r²SCAN predicts that NiGe(001)/Ge(001) interface with C substituted for Ge (1.03×10¹⁴ cm⁻²) (remark: another sort of site lies lower; the Fermi level reaches a band edge; an idealized interface; this method failed its lab check) has an electron barrier of 0.32 eV and a hole barrier of 0.03 eV. r2SCAN+rVV10 with HSE06 band edges predicts that Ir2P(100) deposited on Ge(100) (remark: this method failed a lab check: a barrier's change between two metals on one substrate) has an electron barrier of 0.38 eV and a hole barrier of 0.29 eV.